compound	symmetry	case	functional	remark	result	measured
S	No. 2	external pressure of 1.5 GPa	r2SCAN+D3(BJ)	-	lattice parameter a 5.228 Å; unit cell dimension b 9.424 Å; cell length c 14.01 Å; theoretical density 2.249 g/cc; nearest-neighbor distance averaged over all atoms 2.042 Å; smallest first-neighbour distance of sulfur 2.039 Å	S (octahedral (orthorhombic), Fddd) at ambient pressure: density = 2.07 g/cm³ (273 K)
MgBa<sub>2</sub>SeO<sub>6</sub>	No. 225	-	DFT-PBEsol	doubtful	static ε<sub>r</sub> 16.3	-